Simulation summary

TM predicts that La₂O [P4/mmm] has an E_form of -1.97 eV atom⁻¹. DFT (PBEsol) predicts that BeLiN [P2₁/c] has an E_form of -0.95 eV atom⁻¹. PBEsol on HSE06 bands with spin–orbit coupling gives BaSr₃Te₄ [Pm-3m] an electron mobility averaged over all directions at 300 K of 56.14 cm2/V·s and a μp at 300 K (isotropic average) of 40.58 cm2/V·s. PET-OMAD-S (machine-learned potential) gives SnZrICl5 [P1] a V/N of 30.0 A^3/atom. DFT (PBEsol) predicts that IrMo₂Si₃ [P4/mmm] (+3% (110) biaxial strain) has a lowest q = 0 optical phonon frequency ν_opt (minus sign if imaginary) of 43.18 cm⁻¹. EAM (force field) gives Al₃CuNiPt [P3m1] a lowest q = 0 optical phonon frequency ν_opt (minus sign if imaginary) of 52.78 cm⁻¹. r2SCAN meta-GGA gives NiO₆Zn₅ [C2/m] (shear strain of +1.5% between the [100] and [010] directions) a lowest q = 0 optical phonon frequency ν_opt (minus sign if imaginary) of 137.6 cm⁻¹. optB88-vdW predicts that Li2TlAsI6 [R-3] has a Debye temperature from elastic wave velocities of 123.5 K. HSE06 hybrid DFT gives BiGaMg₂O₆ [R3] (-4.5% (10-10) biaxial strain) a calculated Eg^dir of 3.174 eV, an E(ε) − E(0) of 45.17 meV/atom and a mean in-plane normal stress in the tension-positive convention of -15.01 GPa. HSEsol gives wurtzite AlSb [P63mc] a calculated bandgap of 1.55 eV. Experimentally, AlSb (zincblende, F-43m) has a band gap of 1.62 eV. r2SCAN meta-GGA gives HfInIr₂ [I4/mmm] a basal-plane ρe-ph at 300 K of 32.27 uOhm cm, a c-axis ρe-ph at 300 K of 3.074 uOhm cm, an EPC constant λ of 0.177 and an electron MFP at 300 K of 23.14 nm. HSE06 hybrid DFT predicts that Cd₂O₆PY [R-3] has a calculated bandgap of 3.62 eV. DFT (PBEsol) gives CuGaMg₂Se₄ [I-42m] a Debye temperature from elastic wave velocities of 248.7 K. HSE06 hybrid DFT predicts that CaLaN₄ [C2] has a calculated bandgap of 0.00 eV. r²SCAN+D4 gives Ga2AsSb [Cm] (-3% uniaxial strain along [100]) an E(ε) − E(0) of 8.717 meV/atom and a tension-positive uniaxial stress of -3.683 GPa. HSE06 hybrid DFT gives Tl2SCl6 [Fm-3m] a lattice parameter a of 9.967 angstrom, a mass per unit volume of 4.384 g/cm³, a mean distance to the closest neighbouring atom of 2.579 angstrom and an average Cl nearest-neighbor distance of 2.307 angstrom.